Simulation summary

- Sc3In2N5 (space group R-3m): LDA bulk modulus B0 214 GPa
- Li2MgAg4Zn (space group R-3m), (10-10) surface, 6.6 Å film: PBE calculated bandgap energy 0.00 eV
- SnHf2SiO8 (space group I-4m2): PBEsol mean atomic volume 11.8 A^3/atom
- GeBiSbTe4 (space group P21/m), sheet, 2 layers: HSE06@PBE calculated bandgap energy 0.76 eV [observed: bulk GeBiSbTe4 (trigonal, R-3m): band gap 0.2 eV]
- anatase-type zirconium oxide, (001) surface, slab thickness = 5.4 Å: PBEsol electron affinity (EA) 2.47 eV [observed: ZrO2 (phase not stated): electron affinity 2.5 eV]
- CuAu-ordered In0.5Ga0.5Sb: LDA a 4.427 Å, c 6.265 Å
- A15 GaNb3, substitutional Al impurity at the Ga site, 25% Al doping: rSCAN electronic DOS in a window of about ±0.4 eV centered on the Fermi energy 1.207 states/eV per atom
- InSb3Se3Te3 (space group P1), neutral Te-site vacancy (next to 2 In and 1 Sb), 30-atom host supercell, chemical potentials taken from the elemental phases: r2SCAN+D3(BJ) (remark: doubtful: it includes the strain energy of another functional's geometry) energy of formation 1.29 eV